## the reaction CCHCHCHO* + O* → CCHCCHO* + OH* on Mo(321)
rev-vdW-DF2 results
remark: this method missed its lab check
ΔE‡ from the separately adsorbed reactants: 1.71 eV

## amorphous phase of In-Ga-Zn-O with 3:2:1 cation stoichiometry, In atom (neighbours O at 2.16, 2.18, 2.19 and 2.25 Å; H at 1.78 Å; nearest metal Ga at 2.93 Å; 1.78 Å from the defect) at an O vacancy holding two H (charge 0; as two H on metals; the missing O was bonded to 2 In and 1 Zn; nearest metals In at 2.0 Å, Zn at 2.3 Å, In at 2.4 Å, Ga at 2.8 Å and Ga at 3.4 Å)
r²SCAN results
remark: not checked against measurements; a learned potential made the glass; with the core hole its sign may differ
In 1s BE shift (initial state only) vs. mean In BE of the defect-free film: 0.83 eV
initial-state ΔBE(In 1s) vs. the same atom without the defect: 0.33 eV

## zinc and silicon co-doped zinc blende GaN, 16.7 at.% Zn and 16.7 at.% Si on the cation sublattice, fully relaxed Ga<sub>32</sub>Zn<sub>8</sub>Si<sub>8</sub>N<sub>48</sub> supercell, one special quasi-random structure
r²SCAN+rVV10 results
effective coordination number of Ga: 3.9
average bond length of Ga: 1.937 Å
effective coordination number of Si: 3.9
average bond length of Si: 1.770 Å
effective coordination number of Zn: 3.9
average bond length of Zn: 2.005 Å

## gas-phase electron-impact dissociative ionization e + NbCl<sub>5</sub>(PH<sub>3</sub>) → NbCl<sub>5</sub>⁺ + PH<sub>3</sub> + 2e
r²SCAN-D4//ωB97X-D3(BJ) results
remark: not checked against measurements
0 K thermochemical limit for the reaction: 10.53 eV

## amorphous Al2O3 on ZnO(11-20), O atom (bonded to 3 Al at 1.79 to 1.80 Å; 5.2 Å into the amorphous Al2O3 from the interface) in a stack
PBEsol ΔSCF on HSE06 geometries results
remark: atoms' shifts narrowly missed their lab check; one small model of the interface; includes this model's interface dipole
E<sub>B</sub> − ⟨E<sub>B</sub>⟩ for O 1s (average taken inside the ZnO): 0.97 eV
O 1s XPS shift (initial-state part, referenced to the average peak position inside the ZnO): -0.42 eV
core-hole screening contribution to the O 1s shift with respect to the average line in the interior of the ZnO: 1.39 eV

## CoSi (space group P213), interstitial B
GGA-PBEsol results
remark: not checked against measurements; may not be converged with the cell's size
formation energy above that of the most favorable B site, at the Co-rich extreme where the formation energy of a native defect falls to zero: 2.95 eV
formation energy above that of the most favorable B site, at the Si-rich extreme where the formation energy of a native defect falls to zero: 0.92 eV
defect formation energy relative to the lowest-energy B site, with chemical potentials halfway between their extremes: 1.93 eV

## IGZO (space group P2/m, no. 10), V<sub>Zn</sub>-H<sub>i</sub> complex, ordered-cation model, N↑ − N↓ equivalent to 1 μB at q = +2 and 0 μB at q = +1
r²SCAN results
remark: one charge would lose its carrier to a band; from an extrapolated curve; such values missed their lab check
energy released on relaxing charge state +2 from the equilibrium geometry of charge state +1 to its own: 0.62 eV
electron–phonon coupling strength (Huang–Rhys factor) in charge state +2, from the geometry of charge state +1: 20

## gas-phase reaction InMe2(OH) → InMe2 + OH
a collision-limit estimate on ωB97M(2)//PBE0-D3(BJ) results
remark: not checked against measurements
log10 of an upper bound on the high-pressure rate constant in s⁻¹ at 200 °C: -25.9
log10 of an upper bound on the high-pressure rate constant in s⁻¹ at 300 °C: -18.3
log10 of an upper bound on the high-pressure rate constant in s⁻¹ at 400 °C: -12.9

## isolated neutral Zn–Au atom pair, lowest-energy state found, zero impact parameter, as a function of c.m. collision energy
scalar-relativistic MP2 results
remark: not checked against measurements
r<sub>min</sub> at 1 eV: 1.901 Å
r<sub>min</sub> at 3 eV: 1.796 Å
r<sub>min</sub> at 10 eV: 1.611 Å
r<sub>min</sub> at 30 eV: 1.396 Å
r<sub>min</sub> at 100 eV: 1.139 Å

## an extra Al atom in phosphosilicate glass with one P to eight Si, charge +2, Fermi level at mid-gap, mean over cells' lowest sites
DD-PBE0 on r²SCAN geometries results
remark: not checked against measurements; the glass is a bond-switching model; charge or spin leaves the guest in some cells; this method may prefer other sites
solution energy relative to a free Al atom: -3.59 eV

## polar orthorhombic (Pca21) Hf0.5Zr0.5O2 with C on 3.12% of the cation sites, stress-free, one quasi-random Zr16Hf15CO64 cell, uniform polarization reversal with oxygen crossing the cation planes, through Pbcm
HSE06 on r²SCAN+rVV10 geometries results
theoretical band gap (at the transition state): 5.01 eV

## the gas-phase reaction WO2Cl2 + NH3 → WO2Cl(NH2) + HCl
PBE0-D3(BJ) results
remark: not checked against measurements; the barrier from the reactants' complex may be much higher
ΔH^‡ at 298 K for one step, referenced to isolated reactants: 52.0 kJ/mol
ΔS‡ (298 K, 1 bar), one step, relative to separated reactants: -141 J/(mol K)

## OSG (SiCOH) with one methyl group per Si atom (modeled as Si<sub>22</sub>C<sub>22</sub>O<sub>33</sub>H<sub>66</sub>), one H2O molecule, bottleneck of one cell, d(center–nearest atom) = 1.62 Å in the unperturbed host, guest–host d<sub>min</sub> = 1.94 Å for H···O
r²SCAN on r²SCAN+rVV10 geometries results
remark: not checked against measurements; the glass is a bond-switching model
energy barrier for permeation from the gas phase to the highest saddle point on the most favourable path through the glass: 0.00 eV
E<sub>TS</sub> − E<sub>min</sub> for diffusion (TS: highest point of the easiest path through the glass, min: lowest-energy site): 0.41 eV

## CF<sub>4</sub> adsorbate on a clean CoSi<sub>2</sub>(111) substrate ending in a Si/Co/Si trilayer, molecularly adsorbed at 0.91 per nm²
r²SCAN+rVV10 results
minimum nonbonded F(ads)···Si(surf) distance: 3.67 Å
largest change in C–F bond distance upon adsorption: -0.001 Å

## V_O in a-In-Ga-Zn-O (In:Ga:Zn = 1:3:6), model 8 (154 atoms/cell)
HSE06 + transition-state theory with r²SCAN prefactors results
remark: a learned potential made the glass; not checked against measurements
activation energy for defect diffusion (charge +2, 100–400 °C): 1.10 eV
log10 of the Arrhenius prefactor of the diffusivity in cm²/s for charge +2 between 100 and 400 °C: -1.5

## initially clean Si(100)-p(2×2) with buckled dimers after adsorption of 6.8 Cl atoms per nm², surface area of 1.18 nm² per cell
r²SCAN+rVV10 results
remark: this method missed its lab check on level shifts
HOMO level of the slab relative to vacuum: -6.19 eV
lowest unoccupied state of the slab, referenced to the vacuum level: -4.91 eV

## S at the Σ13 (431)[-111] symmetric tilt grain boundary in fcc Cu, one solute atom per 0.98 nm²
GGA-PBEsol results
remark: only its sign in r2SCAN was checked against measurements
effect of solute on work of separation, per solute atom, Rice-Wang (positive = cohesion-enhancing, negative = embrittling), ground-state solute site on either fracture surface: -1.35 eV

## CH<sub>2</sub>CHCH<sub>2</sub>O on CO/Rh(111) at a precoverage of 5.7 CO/nm², in-plane cell area 1.57 nm²
rev-vdW-DF2 results
net charge of the adsorbed species by Bader analysis: -0.29 e
adsorption-induced work function shift Δφ: -0.48 eV
highest adsorbate normal-mode frequency (harmonic approximation): 3101 1/cm

## bare Ru(0001), reaction Ta(NtBu)(NMe2)3 → C10H26N4Ta* + H* (by C-H scission; Ta(NtBu)(NMe2)3 = (tert-butylimido)tris(dimethylamido)tantalum) at a full inhibitor layer of (dimethylamino)trimethylsilane (bound by SiMe3(NMe2) → SiC5H14N* + ½ H2; 1.9 per nm²), 1.57 nm² cell
rev-vdW-DF2//r²SCAN+rVV10 results
remark: not checked against measurements; an unconfirmed saddle; the inhibitors move aside, over an unknown barrier
ΔE<sub>TS</sub> (vs. separated reactants): 0.92 eV
energy barrier with respect to the adsorbed state: 1.09 eV
shift of the transition-state energy by the inhibitor, inhibited less uninhibited surface, each at its best site: 3.70 eV

## alpha-quartz silicon dioxide (space group P3<sub>2</sub>21, no. 154), Sc<sub>Si</sub> defect, charge +1, spin 1, about C1 symmetry, nucleus: O with 2 Si at 1.62 Å, 5.2 Å from the atom with the most spin
r²SCAN on HSE06 geometries results
remark: a lower, rearranged state exists; in a test radical the isotropic part was over 25% off the all-electron value
isotropic ¹⁷O hyperfine constant A<sub>iso</sub>: -4.92 MHz
anisotropic ¹⁷O hyperfine coupling constant b (A∥ = a + 2b): -10.4 MHz

## reaction NiI* → Ni* + I* on Ni-terminated δ-Ni2Si(100) (axes b < a < c)
harmonic transition-state theory on optB88-vdW//rev-vdW-DF2 results
remark: the same calculation in rev-vdW-DF2 missed its lab check on barriers; no saddle was found on the path
log10 of the forward rate coefficient in s⁻¹ at 200 °C: 6.0
log10 of the forward rate coefficient in s⁻¹ at 300 °C: 7.3
log10 of the forward rate coefficient in s⁻¹ at 400 °C: 8.3
log10 of the reverse rate constant in s⁻¹ at 300 °C, per site at unit coverages: 8.9

## the gas-phase ion-pair formation e⁻ + AlHMe2 → AlMe2⁺ + H⁻ + e⁻
ωB97M-V//ωB97X-D3(BJ) results
remark: not checked against measurements
0 K thermochemical limit for the reaction: 8.92 eV

## perovskite SrTiO3 with 1 Y for Ti and 1 Nb for Ti in 8 formula units, lowest arrangement found, stress-free, space group P1
HSE06 on r²SCAN+rVV10 geometries results
remark: not checked against measurements
theoretical band gap: 3.66 eV

## Ca-substituted polar orthorhombic HfO<sub>2</sub> with Ca on 6.25% of cation sites and 3.12% of the O sites vacant to compensate it, (001) epitaxial film, 0% biaxial strain, alloy modeled by one Hf<sub>30</sub>Ca<sub>2</sub>O<sub>62</sub> SQS
r²SCAN+rVV10 results
mass per unit volume: 9.966 g cm⁻³
effective infrared-active mode frequency: 305 1/cm

## amorphous Al<sub>2</sub>O<sub>3</sub> surface at a coverage of 7.2 F atoms per nm², surface O atom (bonded to 2 Al; 4.2 Å below the adsorbate-free surface's top heavy atom) beside intact adsorbed ZrCl4, adsorbed at a surface density of 0.90 × 10¹⁴ per cm²
r²SCAN on r²SCAN+rVV10 geometries results
remark: one small patch, and a learned potential made the glass; the surface is metastable, as it has a lower form; a bond of the surface opens
net Bader charge of the oxygen atom in the ground state: -1.66 e
Bader charge on core-ionised O, counting the hole's positive charge: -0.94 e

## the first transition state in the aqueous cleavage of the Ge-Si bond of Ge(OH)3-SiH3 (a cluster model of SiGe) by water, 3 further explicit waters, in pure water, associative path; at this point: Ge-O forms and 2 H transfers
ωB97M-V/SMD//B3LYP-D4 results
WBI of the Ge–Si bond to the leaving group: 0.90
net atomic charge of the germanium centre from intrinsic atomic orbitals: 1.31 e
leaving Si atom charge (IAO): 0.38 e
WBI(Ge–O, forming): 0.47

## bare W(110), one impact of a neutral 50 eV Ar atom, incident along the normal, on a line that passes 0.87 Å from W at the top and 0.84 Å from W 2.1 Å below the top, slab at 0 K, at the moment of the greatest force on the projectile
r²SCAN+rVV10 on r²SCAN geometries results
remark: not checked against measurements; one trajectory, not a mean
PE vs. resting slab + distant projectile: 29.10 eV

## wurtzite AlN alloyed with In and Y at 12.5% and 12.5% of the cation sites, respectively, fully relaxed Al<sub>36</sub>In<sub>6</sub>Y<sub>6</sub>N<sub>48</sub> supercell, one special quasi-random structure
HSE results
remark: the same calculation in r2SCAN+rVV10 missed its lab check
in-plane optical dielectric constant (perpendicular to c): 4.70
ε<sub>∞</sub>,∥: 4.87

## gas-phase oxidative addition of H<sub>2</sub> to Co(CH<sub>2</sub>CHCH<sub>2</sub>)(CO)<sub>2</sub> to form CoH<sub>2</sub>(CH<sub>2</sub>CHCH<sub>2</sub>)(CO)<sub>2</sub>
PW6B95-D3(BJ)//ωB97X-D3(BJ) results
remark: the same calculation in ωB97M-V missed its lab check on transition metals' reaction enthalpies; a species has a lower, rearranged form
ΔH of reaction at 298 K: 43.6 kJ/mol

## interstitially incorporated W in amorphous Pd<sub>80</sub>Si<sub>20</sub>, atom relaxed after insertion at the largest voids, unweighted mean over sites
PBEsol on r²SCAN geometries results
remark: not checked against measurements; a learned potential made the glass
formation energy with μ_W = E(bulk W): 1.21 eV
solution energy at the transition state of the lowest-barrier hop (bulk W reference): 2.27 eV

## Al<sub>7</sub>BN<sub>8</sub> (space group Cm, no. 8), Sn<sub>Al</sub> defect, ordered alloy, Wyckoff position 4b, coordinated by 4 N at an average distance of 1.90 Å
r²SCAN results
shortest Sn–N separation, defect charge 0: 2.07 Å
magnitude of the Sn displacement from its lattice site for defect charge 0: 0.21 Å
shortest Sn–N separation, defect charge -1: 2.11 Å
magnitude of the Sn displacement from its lattice site for defect charge -1: 0.33 Å

## non-crystalline In-Ga oxide of metal composition In:Ga = 1:5, In atom (neighbours O at 2.06, 2.08, 2.09, 2.12 and 2.17 Å; nearest metal Ga at 3.13 Å; 4.52 Å from the defect) at an O vacancy (charge +1; the missing O was bonded to 3 Ga; nearest metals Ga at 1.7 Å, Ga at 2.7 Å, Ga at 2.7 Å, Ga at 3.2 Å and Ga at 3.3 Å)
r²SCAN results
remark: not checked against measurements; a learned potential made the glass; this method's Ga and In couplings were 30 to 70% too small in two measured radicals; the isotropic part lacks core polarization; this form is never the stable one in HSE06
isotropic hyperfine interaction with the indium-115 nucleus: 244 MHz
principal ¹¹⁵In hyperfine coupling constant of least magnitude: 239 MHz
principal value of A(¹¹⁵In) with the second-largest magnitude: 240 MHz
¹¹⁵In A-tensor principal value (largest by absolute value): 254 MHz